Simulation summary

Compound & Symmetry & System & Theory & Net magnetic moment [μB/atom] \\
\hline
CuF3 & C2/m & +4.5% shear strain between [010] and [001] & SOGGA11-X & 0.5 \\